1T-tin diselenide (P3̄m1), uniaxial [11̄00] strain of +1.5%
functional: DFT (LDA)
lowest zone-center optical phonon frequency (negative if imaginary): 130.0 cm-1